Calculated properties

monoclinic Sc₄GeTe₄ (space group C2/m, no. 12) by r2SCAN+SOC (remark: The undoped crystal's own electrons and holes change the coefficient by 10 μV/K or more up to 10²⁰ per cm³ at 300 K, up to 10²⁰ at 600 K and up to 10²⁰ at 900 K, and the second set's often at heavier doping and lower temperature too. Those values, of which some even have their sign reversed, hang on the overlap, and on giving electrons and holes the same relaxation time. r2SCAN can close a real gap. HSE06 gives these bands no gap) => thermoelectric power of the undoped crystal along its least conducting principal axis at 300 K -14 uV/K, thermoelectric power of the undoped crystal along its least conducting principal axis at 600 K -18 uV/K, thermoelectric power of the undoped crystal along its least conducting principal axis at 900 K -16 uV/K
TmCuPb (space group P63mc) by r2SCAN+SOC (remark: The undoped crystal's own electrons and holes change the coefficient by 10 μV/K or more up to 10²⁰ per cm³ at 300 K, up to 10²¹ at 600 K and up to 10²¹ at 900 K, and the second set's often at heavier doping and lower temperature too. Those values, of which some even have their sign reversed, hang on the overlap, and on giving electrons and holes the same relaxation time. r2SCAN can close a real gap. In the DFT code and without spin-orbit coupling, HSE06 gives these bands no gap) => 300 K thermoelectric power (TEP) without doping -14 uV/K, 600 K thermoelectric power (TEP) without doping -26 uV/K, 900 K thermoelectric power (TEP) without doping -33 uV/K
monoclinic Ge₂AsS₂ (space group C2/m, no. 12) by HSE06+SOC => 300 K thermoelectric power (TEP) without doping 5 uV/K, 600 K thermoelectric power (TEP) without doping 10 uV/K, 900 K thermoelectric power (TEP) without doping 14 uV/K
triclinic AgP₁₅ (space group P1̄, no. 2) by HSE06+SOC => Seebeck coefficient along the most conductive principal axis at 900 K without doping 324 uV/K, intrinsic thermopower along the second most conductive direction at 900 K 187 uV/K, thermoelectric power of the undoped crystal along its least conducting principal axis at 900 K -808 uV/K